At the r²SCAN level, CMn2 (#12) (magnetic ordering: 90° spiral) (remark: doubtful) shows an energy relative to the ferromagnetically initialized state of 70.54 meV per Mn atom.